{"formula": "interstitial-type C defect near the boundary of non-crystalline Al2O3 on non-crystalline InGaZn4O7", "case": "1.3 Å into the amorphous Al2O3 from interface 2, bonded to 2 O + 1 Zn at charge +2, bonded to 1 Al + 1 In + 2 O at charge 0", "xc": "r2SCAN", "remark": "one site in one model; one charge is only metastable; includes a wider rearrangement of the stack; not converged with the cell's size; its depth differs with its charge; the same calculation in HSE06 missed its lab check", "transition level above valence band of amorphous InGaZn4O7 (+2/+1) [eV]": 2.35, "transition level above valence band of amorphous InGaZn4O7 (+2/0) [eV]": 2.01}
{"formula": "Zn substituting for Hf near the a-HfO2/a-InGaZn4O7 interface", "case": "z = 1.0 Å into a-HfO2 (z = 0 at interface 2), bonding neighbors: 7 O", "xc": "TASK", "remark": "one site in one model; includes a wider rearrangement of the stack; involves a charge at which the stack's own anions bond to each other; not converged with the cell's size; the same calculation in HSE06 missed its lab check", "transition level above valence band of amorphous InGaZn4O7 (+2/0) [eV]": 0.39}